At the r2SCAN + Kubo-Greenwood on PBEsol geometries level, Ta randomly substituted for Al in nickel monoaluminide (NiAl) (Pm$\bar{3}$m, No. 221) (6.1 per 100 lattice sites, or 12% of the Al sites, begun with parallel moments, atoms at rest, averaged over directions) (remark: this functional tends to overestimate metals' moments) shows a residual resistivity ρ_↑ of the spin channel parallel to the initial magnetic moments of 130 micro-ohm cm and a residual resistivity ρ_↓ of the spin channel antiparallel to the initial magnetic moments of 130 micro-ohm cm.
At the r2SCAN + Kubo-Greenwood on PBEsol geometries level, Zr lattice sites left vacant at random in dizirconium silicide (Zr$_{2}$Si) (I4/mcm, No. 140) (6.2 per 100 lattice sites, or 9% of the Zr sites, begun with parallel moments, atoms at rest, averaged over directions) (remark: from only one cell; not fully relaxed; this functional tends to overestimate metals' moments; relaxed without spin) shows a residual resistivity ρ_↑ of the spin channel parallel to the initial magnetic moments of 330 micro-ohm cm and a residual resistivity ρ_↓ of the spin channel antiparallel to the initial magnetic moments of 280 micro-ohm cm.
At the r2SCAN + Kubo-Greenwood on PBEsol geometries level, antisite disorder in Ru2Al3 (I4/mmm) (long-range order parameter 0.75, where 1 is ordered and 0 random, begun with parallel moments, atoms at rest, averaged over directions) (remark: not checked against measurements; the true value may be far higher, owing to localization; some moments ended antiparallel, which may not be the lowest order; this functional tends to overestimate metals' moments; relaxed without spin) shows a residual resistivity ρ_↑ of the spin channel parallel to the initial magnetic moments of 640 micro-ohm cm and a residual resistivity ρ_↓ of the spin channel antiparallel to the initial magnetic moments of 660 micro-ohm cm.
At the PBEsol + Kubo-Greenwood level, non-crystalline Ni$_{60}$Al$_{15}$N$_{25}$ (melt-quenched, begun with parallel moments, atoms at rest) (remark: this method missed its lab check on glasses; some light atoms bonded to each other; a learned potential made the glass) shows a single-channel residual resistivity for spin along the starting moments of 430 micro-ohm cm and a single-channel residual resistivity for spin opposite to the starting moments of 430 micro-ohm cm.
At the PBEsol + Kubo-Greenwood level, non-crystalline Ni$_{45}$Al$_{30}$N$_{25}$ (melt-quenched, begun with parallel moments, atoms at rest) (remark: this method missed its lab check on glasses; the true value may be far higher, owing to localization; its elements have begun to separate, so it may depend on the cell's size; a learned potential made the glass) shows a single-channel residual resistivity for spin along the starting moments of 560 micro-ohm cm and a single-channel residual resistivity for spin opposite to the starting moments of 560 micro-ohm cm.